Task: estimate the r²SCAN+rVV10 result for MoO2Cl2 adsorbed on a full inhibitor layer of CF3COOH (bound by CF3COOH → C2O2F3* + ½ H2; 5.6 per nm²), less one molecule per cell, on clean (100) surface of TiN (1.78 nm² supercell).
Answer: minimum Mo(molecule)–F(inhibitor) distance 2.42 angstrom, shortest distance from the molecule's Cl to the surface's Ti 2.56 angstrom, shortest distance from the molecule's O to the surface's Ti 1.85 angstrom, precursor Mo height above the top non-hydrogen atom of the undisturbed layer -1.3 angstrom and total Bader charge of the adsorbed molecule -0.52 e